We ran HSE06 on the (112) surface plane of tetragonal ordered Ba0.75Sr0.25F2 (I4/mmm, tetragonal) (F termination above 3 F, from the bulk band edges) and found that its ionisation energy is 8.91 eV. We ran r2SCAN on the (100) surface plane of monoclinic Cu2HgSiSe2S2 (C2, monoclinic) (half a layer of Cu termination above Se, from the bulk band edges) and found that its ionisation energy is 4.82 eV. When the (0001) surface plane of calcite calcium carbonate (R-3c, rhombohedral) (half a layer of Ca termination above CO3, from the bulk band edges) is calculated with r2SCAN, the ionisation energy is 5.83 eV. We ran HSE06 on the (110) surface plane of orthorhombic MgHg2Te3 (Cmc2_1, orthorhombic) (Hg2Te2 termination above MgHgTe2, from the bulk band edges) and found that its ionisation energy is 5.55 eV. We ran r2SCAN+rVV10 on the (100) surface of AgCu2TaSe4 (P-42m) (ending in half a plane of Cu over 2 Se, from the bulk band edges) and found that its ionisation energy is 4.72 eV. We ran r2SCAN on the (201) surface plane of monoclinic ordered Sc2Se0.5S2.5 (C2/m, monoclinic) (half a layer of Se termination above S, from the bulk band edges) and found that its ionisation energy is 6.33 eV. We ran HSE06 on the (0001) surface plane of rhombohedral tetraaluminium tricarbide (Al termination above C, from the bulk band edges) and found that its ionisation energy is 4.48 eV. When the (001) surface plane of tetragonal Hf3SiO8 (I-42m, tetragonal) (2 O termination above 2 Hf, from the bulk band edges) is calculated with HSE06, the ionisation energy is 8.87 eV. We ran r2SCAN on the (100) surface plane of danburite (CaSi2B2O8) (O termination above 2 B, 2 O and 2 O, from the bulk band edges) and found that its ionisation energy is 7.29 eV. When the (001) surface plane of orthorhombic MgZnPtO4 (Imma, orthorhombic) (Zn termination above 2 O, from the bulk band edges) is calculated with r2SCAN, the ionisation energy is 4.77 eV. We ran r2SCAN+U+rVV10 on the (010) surface plane of monoclinic Mn(SO4)2 (manganese disulfate) (C2/m, monoclinic) (2 O termination above MnS2O4, from the bulk band edges) and found that its ionisation energy is 8.88 eV. We ran r2SCAN+rVV10 on the (101) surface plane of tetragonal ordered AgIn0.5Al0.5Te2 (I-4, tetragonal) (Ag termination above Te and Ag, from the bulk band edges) and found that its ionisation energy is 5.26 eV. We ran r2SCAN on the (101) surface plane of orthorhombic BaLu2O4 (Pnma, orthorhombic) (Lu termination above BaO, from the bulk band edges) and found that its ionisation energy is 4.03 eV. We ran r2SCAN+rVV10 on the (100) surface plane of triclinic FeC6H2O4N2·2H2O (P-1, triclinic) (H (out of H2O) termination above HO (out of H2O) and O, from the bulk band edges) and found that its ionisation energy is 4.26 eV. When the (110) surface of CsSbO2 (C2/c) (ending in Cs over O, from the bulk band edges) is calculated with HSE06, the ionisation energy is 3.64 eV. When the (110) surface of Cu2ZnSiTe2Se2 (C2) (ending in half a plane of Zn over Se, from the bulk band edges) is calculated with r2SCAN, the ionisation energy is 5.17 eV. When the (001) surface plane of monoclinic RuSbTe (P2_1, monoclinic) (Te termination above Sb, from the bulk band edges) is calculated with r2SCAN, the ionisation energy is 4.77 eV. When the (100) surface plane of triclinic C22H34Co2N2O20 (P-1, triclinic) (O (out of CO) termination above half a layer of H, CO, O, half a layer of H, H, C (out of CO) and C, from the bulk band edges) is calculated with r2SCAN+rVV10, the ionisation energy is 5.44 eV. When the (001) surface plane of triclinic C20H26O16Zn2 (P-1, triclinic) (2 H termination above O, from the bulk band edges) is calculated with r2SCAN+rVV10, the ionisation energy is 6.10 eV. When the (01-12) surface of K2SrNb6Cl18 (R-3) (ending in K over 2 Cl, from the bulk band edges) is calculated with r2SCAN, the ionisation energy is 4.81 eV. We ran r2SCAN+rVV10 on the (100) surface of K3Os(SO2)(CN)4·H2O (P-1) (ending in half a plane of K over H, from the bulk band edges) and found that its ionisation energy is 4.60 eV. When the (10-14) surface plane of rhombohedral CaLa2ZrO6 (R-3, rhombohedral) (2 O termination above LaO, from the bulk band edges) is calculated with HSE06, the ionisation energy is 6.40 eV. When the (101) surface of Cd2GeSiP4 (I-4) (ending in half a plane of P over Cd, from the bulk band edges) is calculated with r2SCAN, the ionisation energy is 4.97 eV. We ran HSE06 on the (31-2) surface plane of monoclinic SrRuO3 (monostrontium ruthenate) (C2/m, monoclinic) (SrRuO3 termination above SrRuO3, from the bulk band edges) and found that its ionisation energy is 4.57 eV. We ran r2SCAN on the (0001) surface plane of trigonal CaSiTeO6 (P312, trigonal) (half a layer of Ca termination above 3 O, from the bulk band edges) and found that its ionisation energy is 5.08 eV. When the (001) surface plane of triclinic RbH2I3O9 (P1, triclinic) (O (out of HO2) termination above H, from the bulk band edges) is calculated with HSE06, the ionisation energy is 7.95 eV. When the (11-4) surface plane of monoclinic Zn4MnS5 (Cm, monoclinic) (Zn4MnS5 termination above Zn4MnS5, from the bulk band edges) is calculated with r2SCAN, the ionisation energy is 6.13 eV. When the (10-1) surface of Rb2NaMnO4 (P21/m) (ending in Rb over O, from the bulk band edges) is calculated with HSE06, the ionisation energy is 4.15 eV. We ran HSE06 on the (10-1) surface of Y2FeCrO6 (P21/c) (ending in O over 2 O and Y, from the bulk band edges) and found that its ionisation energy is 5.59 eV. We ran r2SCAN on the (010) surface plane of monoclinic Y2Si4CN6 (P2_1/c, monoclinic) (Si termination above 2 N, from the bulk band edges) and found that its ionisation energy is 4.21 eV. When the (010) surface plane of orthorhombic BaAl4O7 (Pnma, orthorhombic) (Al termination above 2 O, from the bulk band edges) is calculated with HSE06, the ionisation energy is 8.05 eV. We ran r2SCAN on the (010) surface plane of monoclinic Ca7NbSi2N9 (P2_1/m, monoclinic) (Ca termination above 2 Ca, from the bulk band edges) and found that its ionisation energy is 2.74 eV.